- In3 Ni2 Y3 (P-62m, no. 189): r2SCAN intensity reflection coefficient at 450 nm 48 %, intensity reflection coefficient at 550 nm 53 %, intensity reflection coefficient at 633 nm 55 %, intensity reflection coefficient at 650 nm 57 %
- Ni6Ga2B (Fm-3m): r2SCAN intensity reflection coefficient at 450 nm 42 %, intensity reflection coefficient at 550 nm 59 %, intensity reflection coefficient at 633 nm 64 %, intensity reflection coefficient at 650 nm 65 %
- Ni3PtGe4 (Pm): r2SCAN intensity reflection coefficient at 450 nm 49 %, intensity reflection coefficient at 550 nm 54 %, intensity reflection coefficient at 633 nm 55 %, intensity reflection coefficient at 650 nm 55 %
- Ag4 Zn5 (I4/mmm, no. 139): r2SCAN intensity reflection coefficient at 450 nm 70 %, intensity reflection coefficient at 550 nm 72 %, intensity reflection coefficient at 633 nm 79 %, intensity reflection coefficient at 650 nm 79 %
- Au1 B2 Hf2 (Cmmm, no. 65): r2SCAN intensity reflection coefficient at 450 nm 35 %, intensity reflection coefficient at 550 nm 36 %, intensity reflection coefficient at 633 nm 44 %, intensity reflection coefficient at 650 nm 46 %
- B3 Mo1 V1 (Cmcm, no. 63): r2SCAN intensity reflection coefficient at 450 nm 59 %, intensity reflection coefficient at 550 nm 58 %, intensity reflection coefficient at 633 nm 60 %, intensity reflection coefficient at 650 nm 60 %
- CaLa5S6 (C2/m): r²SCAN+rVV10 intensity reflection coefficient at 450 nm 17 %, intensity reflection coefficient at 550 nm 14 %, intensity reflection coefficient at 633 nm 51 %, intensity reflection coefficient at 650 nm 58 %
- B1 Li2 Pd3 (P4332, no. 212): r2SCAN intensity reflection coefficient at 450 nm 56 %, intensity reflection coefficient at 550 nm 55 %, intensity reflection coefficient at 633 nm 53 %, intensity reflection coefficient at 650 nm 53 %
- In4 Rh3 (R-3m, no. 166): r2SCAN intensity reflection coefficient at 450 nm 40 %, intensity reflection coefficient at 550 nm 52 %, intensity reflection coefficient at 633 nm 60 %, intensity reflection coefficient at 650 nm 60 %
- Ag2 Si2 Tb1 (I4/mmm, no. 139): r2SCAN intensity reflection coefficient at 450 nm 45 %, intensity reflection coefficient at 550 nm 45 %, intensity reflection coefficient at 633 nm 50 %, intensity reflection coefficient at 650 nm 51 %
- In8 Mg2 Zn1 (P4/mmm, no. 123): r2SCAN intensity reflection coefficient at 450 nm 89 %, intensity reflection coefficient at 550 nm 88 %, intensity reflection coefficient at 633 nm 88 %, intensity reflection coefficient at 650 nm 88 %
- YSc3Cu4 (P4/mmm): r2SCAN intensity reflection coefficient at 450 nm 29 %, intensity reflection coefficient at 550 nm 41 %, intensity reflection coefficient at 633 nm 46 %, intensity reflection coefficient at 650 nm 47 %
- Cr1 Ni1 Sb2 (P-3m1, no. 164): r2SCAN intensity reflection coefficient at 450 nm 46 %, intensity reflection coefficient at 550 nm 50 %, intensity reflection coefficient at 633 nm 55 %, intensity reflection coefficient at 650 nm 55 %
- As1 Cu1 Pd1 Sb1 Sr1 (P4/nmm, no. 129): r2SCAN intensity reflection coefficient at 450 nm 30 %, intensity reflection coefficient at 550 nm 28 %, intensity reflection coefficient at 633 nm 49 %, intensity reflection coefficient at 650 nm 53 %
- Au1 Cu4 Ge1 (Imma, no. 74): r2SCAN intensity reflection coefficient at 450 nm 57 %, intensity reflection coefficient at 550 nm 63 %, intensity reflection coefficient at 633 nm 71 %, intensity reflection coefficient at 650 nm 72 %
- Cu2 Zr1 (P6/mmm, no. 191): r2SCAN intensity reflection coefficient at 450 nm 54 %, intensity reflection coefficient at 550 nm 63 %, intensity reflection coefficient at 633 nm 69 %, intensity reflection coefficient at 650 nm 68 %
- Se3 Te1 Y4 (Pm-3m, no. 221): r²SCAN+rVV10 intensity reflection coefficient at 450 nm 13 %, intensity reflection coefficient at 550 nm 47 %, intensity reflection coefficient at 633 nm 72 %, intensity reflection coefficient at 650 nm 75 %
- SrAg3Ni4O12 (Im-3): r²SCAN+U intensity reflection coefficient at 450 nm 33 %, intensity reflection coefficient at 550 nm 32 %, intensity reflection coefficient at 633 nm 28 %, intensity reflection coefficient at 650 nm 27 %
- Au1 Mg4 Zn3 (R-3m, no. 166): r2SCAN intensity reflection coefficient at 450 nm 80 %, intensity reflection coefficient at 550 nm 89 %, intensity reflection coefficient at 633 nm 90 %, intensity reflection coefficient at 650 nm 90 %
- Ca2 Mg3 Sr2 (Cmmm, no. 65): r2SCAN intensity reflection coefficient at 450 nm 55 %, intensity reflection coefficient at 550 nm 57 %, intensity reflection coefficient at 633 nm 58 %, intensity reflection coefficient at 650 nm 58 %
- Ca2 Ni3 P4 (P-4m2, no. 115): r2SCAN intensity reflection coefficient at 450 nm 36 %, intensity reflection coefficient at 550 nm 38 %, intensity reflection coefficient at 633 nm 31 %, intensity reflection coefficient at 650 nm 30 %
- Ag3 Bi3 In1 Se8 (R-3m, no. 166): r²SCAN+rVV10 intensity reflection coefficient at 450 nm 54 %, intensity reflection coefficient at 550 nm 53 %, intensity reflection coefficient at 633 nm 47 %, intensity reflection coefficient at 650 nm 46 %
- Ru1 Sn2 Y1 (Cmcm, no. 63): r2SCAN intensity reflection coefficient at 450 nm 48 %, intensity reflection coefficient at 550 nm 46 %, intensity reflection coefficient at 633 nm 47 %, intensity reflection coefficient at 650 nm 48 %
- TiNb3Ga2N2 (P3m1): r2SCAN intensity reflection coefficient at 450 nm 59 %, intensity reflection coefficient at 550 nm 54 %, intensity reflection coefficient at 633 nm 54 %, intensity reflection coefficient at 650 nm 54 %